1. adsorbed W atom on the Si termination of C11b WSi2(112), topmost atoms moved to the most favorable positions found, as-cut periodicity retained: PBEsol + transition-state theory with r2SCAN vibrations (remark: the same calculation in r2SCAN missed its lab check on pure metals' adatoms; its lowest form is W on Si's site plus Si adatom; a lower path may exist; may depend on the cell's size; this form of the face wouldn't be stable in equilibrium; may not be converged with the cell's size) log10 of the surface mass-transport diffusivity δD in cm³/s at 100 °C (along [11-1], stoichiometric crystal) -61.2, log10 of the surface mass-transport diffusivity δD in cm³/s at 300 °C (along [11-1], stoichiometric crystal) -42.4, log10 of the surface mass-transport diffusivity δD in cm³/s at 400 °C (along [11-1], stoichiometric crystal) -37.2
2. adsorbed Mo atom on the Si termination of C11b MoSi2(101), ideal surface with the energetically preferred termination: r2SCAN + transition-state theory with r2SCAN vibrations (remark: this method missed its lab check on pure metals' adatoms; this ideal face wouldn't be stable in equilibrium; may not be converged with the cell's size) log10 of the surface mass-transport diffusivity δD in cm³/s at 100 °C (along [010], stoichiometric crystal) -50.7, log10 of the surface mass-transport diffusivity δD in cm³/s at 300 °C (along [010], stoichiometric crystal) -36.1, log10 of the surface mass-transport diffusivity δD in cm³/s at 400 °C (along [010], stoichiometric crystal) -32.1